Task: estimate the HSE06 result for N4PbSiZn2 [Pmn2_1].
Answer: largest principal value of the lattice thermal conductivity tensor at room temperature (HSE06, phonon BTE) 32.60 W/(m·K)